Q: What does optB88-vdW//rev-vdW-DF2 give for the reaction Ni(CH2CHCH2)(Cp)* → Ni(Cp)* + CH2CHCH2* on Ni/Si-terminated NiSi(111) precovered with 7.8 Ni per nm² (1.16 nm² cell) (remark: the same calculation in rev-vdW-DF2 missed its lab check on clean surfaces' barriers; the barrier may be far too high, as the top wasn't joined to the reactant; a lower path, on which other bonds change too, may exist; no saddle, as the path falls straight to the products)?
A: The highest energy on the proposed pathway, relative to the vapour-phase reactant is -3.39 eV.

Q: What does rev-vdW-DF2 give for Si2H6(ads) → 2 SiH3(ads) on Mo(321) with 5.4 preadsorbed Si atoms per nm² (lateral cell area: 1.11 nm²) (remark: this method missed its lab check on clean surfaces' barriers; the barrier may be far too high, as the top wasn't joined to the reactant; no saddle, as the path falls straight to the products; further bonds break past the saddle)?
A: The highest energy on the proposed pathway, relative to the vapour-phase reactant is -2.11 eV.

Q: What does RPBE//rev-vdW-DF2 give for Ir(CH2CHCH2)3* → Ir(CH2CHCH2)2* + CH2CHCH2* on CO-precovered Ir(111) (5.6 CO/nm²) (lateral cell area: 1.61 nm²) (remark: the barrier may be too high, as the path starts above the reactants' lowest state; any barrier to entering the layer is left out; no saddle was found on the path)?
A: The highest energy on the proposed pathway, relative to the vapour-phase reactant is 1.53 eV.

Q: What does r²SCAN+rVV10//rev-vdW-DF2 give for the splitting of surface-bound SiH3N(CH3)2 into adsorbed SiH2N(CH3)2 and one hydrogen adatom on the silicon-terminated (10-12) face of NbSi2 precovered with 5.2 iodine atoms per square nanometer (lateral cell area: 1.53 nm²) (remark: the same calculation in rev-vdW-DF2 missed its lab check on clean surfaces' barriers; the surface itself rearranges; the layer rearranges into a higher form than its reference, and a lower one may exist; any barrier to entering the layer is left out; no saddle, as the path falls straight to the products)?
A: The highest energy on the proposed pathway, relative to the vapour-phase reactant is -0.62 eV.

Task: estimate the RPBE//rev-vdW-DF2 result for the reaction Al(C2H5)3* → Al(C2H5)2* + C2H5* on Al-terminated Al3Ti(110) precovered with 10.0 Cl per nm² (1.4 nm² cell) (remark: the layer has a lower arrangement that the search missed; the surface itself rearranges; may include a further rebuilding of the surface; no saddle was found on the path).
Answer: highest energy on the proposed pathway, relative to the vapour-phase reactant 0.91 eV

Q: What does RPBE//rev-vdW-DF2 give for *HCOOH → *COOH + *H on C2H5*-precovered Ru(0001), 4.9 C2H5* nm⁻² (lateral cell area: 1.02 nm²) (remark: the layer has a lower arrangement that the search missed; the search may have missed a lower arrangement of the layer; the barrier may be far too high, as the top wasn't joined to the reactant; any barrier to entering the layer is left out; no saddle, as the path falls straight to the products)?
A: The highest energy on the proposed pathway, relative to the vapour-phase reactant is 0.87 eV.

Q: What does RPBE//rev-vdW-DF2 give for the reaction Co(tmeda)Cl2* → CoCl2* + tmeda* on Co/Si-terminated CoSi(100) precovered with 5.1 CH3 per nm² (1.56 nm² cell, tmeda: tetramethylethylenediamine) (remark: no saddle was found on the path; the top lies below the separated reactants or products)?
A: The highest energy on the proposed pathway, relative to the vapour-phase reactant is 0.34 eV.